- yttrium- and titanium-doped Pca2_1 ZrO<sub>2</sub> with the two dopants on 6.25% and 3.12% of the cation sites respectively and 1.56% of the O sites vacant for charge compensation, zero external stress, random alloy modelled by one Zr<sub>29</sub>Y<sub>2</sub>TiO<sub>63</sub> SQS: HSE06 on r²SCAN+rVV10 geometries (remark: not checked against measurements) theoretical bandgap (counting any defect levels) 4.38 eV
- monoclinic hafnium dioxide (P2<sub>1</sub>/c), Ir incorporated on the Hf sublattice (Ir<sub>Hf</sub>), M<sub>tot</sub> = 0 μ_B at q = -1, M<sub>tot</sub> = 1 μ_B at q = -2: DD-r²SCAN (remark: one charge is never the lowest (negative U)) mass-weighted lattice relaxation ΔQ between the -1 and -2 charge states 14.83 amu^½ Å, maximum atomic displacement between charge states -1 and -2 0.99 Å
- CH<sub>3</sub>NH* → CH<sub>3</sub>N* + H* on the Si-terminated CoSi<sub>2</sub>(111) surface: harmonic transition-state theory on rev-vdW-DF2 (remark: this method missed its lab check on barriers) log10 k<sub>f</sub>(200 °C) in s⁻¹ -0.4, log10 k<sub>f</sub>(300 °C) in s⁻¹ 2.0, log10 k<sub>f</sub>(400 °C) in s⁻¹ 3.7, base-10 logarithm of the per-site reverse rate constant in s⁻¹ at 300 °C and unit coverages 6.4
- fcc Cu(111) / Al3-terminated C15 Al2La(111) junction, sequence from the lowest layer up, 16:3 near-coincidence of surface cells, strains within 0.8%, 30° rotation between one crystal's close-packed rows and the next's: LAK + Landauer transport (remark: the same calculation in r2SCAN missed its lab check on sharp joins of pure metals; an idealized interface; a lower structure may exist) AR 2.10 fΩ m², mean probability of electron backscattering into the lower Cu for incidence from that side 75.9 %, averaged electron reflection probability from the overlying Al<sub>2</sub>La side 36.5 %, area-normalized Landauer conductance 0.2679 ×10¹⁵ S/m²
- tetragonal (P42/nmc) ZrO2 with Ga on 3.12% of the cation sites, Sc on 3.12% of the cation sites and compensating vacancies on 1.56% of the O sites, stress-free, one quasi-random Zr30GaScO63 cell: r²SCAN+rVV10 (remark: this method missed its lab check) total energy relative to the ferroelectric orthorhombic phase (Pca21) 2.0 meV per formula unit
- amorphous Al2O3 with 7.2 OH per nm², reaction OH* + aniline → NHPh* + H2O, 1.11 nm² cell: ωB97M-V//r²SCAN+rVV10 (remark: r2SCAN+rVV10 missed its lab check on barriers; one patch of a glass that a learned potential made; the slab has a lower form) activation energy from the adsorbed state 1.75 eV, apparent activation energy relative to the separated reactants 0.20 eV
- reaction Ru(CH2CHCHCH2)(PhEt)* → Ru(PhEt)* + CH2CHCHCH2* on Ru(0001) precovered with 0.6 PhEt per nm², 1.59 nm² cell, PhEt: ethylbenzene: harmonic transition-state theory on rev-vdW-DF2 (remark: this method missed its lab check on clean surfaces' barriers; DFT didn't follow the whole path; may be too fast, as any rise to the separated fragments isn't counted) log10 k<sub>f</sub>(200 °C) in s⁻¹ 9.0, log10 k<sub>f</sub>(300 °C) in s⁻¹ 9.8, log10 k<sub>f</sub>(400 °C) in s⁻¹ 10.5, log10 of the reactive sticking coefficient at 300 °C, neglecting site blocking by the layer 0.0
- Wulff shape of antipolar orthorhombic (Pbca) ZrO2, long axis a, with water at a chemical potential of -1.5 eV from a free molecule's energy at 0 K, built from the faces (001), (010), (011), (100), (201), (210), (211): r²SCAN+rVV10 (remark: not checked against measurements) area share of the (210) faces 0.0 %